Computed values

SiF4 on Si(111) terminated by one CH3 group per surface Si atom, coverage 0.87 per nm², intact by r²SCAN+rVV10 -> shortest nonbonded distance from adsorbate Si to surface C 3.42 Å, largest change in Si-F bond length on adsorption 0.002 Å